MnIrTe₄ (P2/m, monoclinic) was studied in r²SCAN+rVV10, where its d ln μ/d ln V of the magnetic moment μ equals 0.74 and its inverse volume compressibility equals 44.1 GPa. NaNb₂O₄(PO₄) (P2₁2₁2₁, orthorhombic) was studied in r²SCAN, where its VB1–VB2 splitting equals 0.00 eV. Na₃YbSi₂O₇ (P6₃/m, hexagonal) was studied in r²SCAN, where its magnitude of the Yb spin magnetic moment with spin-orbit coupling equals 0.87 μ_B. BaFe₂(SeO₃)₄ (P2/c, monoclinic) was studied in r²SCAN+U, where its maximum spin moment within an atomic sphere equals 4.02 μ_B and its E(best non-AM order) − E(best AM order) equals -4.8 meV per magnetic atom. The 119Sn Mössbauer spectrum of InGa2Sn (P4/mmm) was studied in r²SCAN, where its isomer shift at Sn nuclei (CaSnO₃ or SnO₂ standard) equals 2.73 mm/s, its ΔEQ(Sn) equals 0.25 mm/s, its electric field gradient (EFG) Vzz at tin nuclei equals -3.05 ×10²¹ V/m² and its (Vxx − Vyy)/Vzz at the Sn site equals 0.00. Within r²SCAN, Mg₃NiAu₄ (P4/mmm, tetragonal) is found to have a CIELAB lightness L* of 89, a CIE a* of -1, a color parameter b* of -2 and a CIELAB chroma of 2. Within r²SCAN, La₃Pt₈Ag (R3m, rhombohedral) is found to have a volume-normalised absorption cross-section of a small spherical particle in water over 400–700 nm of 14 μm²/μm³ and a volume-normalised absorption cross-section of a small spherical particle in water over 700–1350 nm of 4.6 μm²/μm³. Within r²SCAN, Zr3Ni2RhZn3 (P-62m) is found to have an electric field gradient (EFG) Vzz at zirconium nuclei of -2.34 ×10²¹ V/m², a (Vxx − Vyy)/Vzz at the Zr site of 0.15, a magnitude of e²qQ/h at the Zr site of 9.95 MHz, a frequency of the uppermost Zr NQR line of 2.97 MHz, an electric field gradient (EFG) Vzz at nickel nuclei of 6.66 ×10²¹ V/m² and a (Vxx − Vyy)/Vzz at the Ni site of 0.00.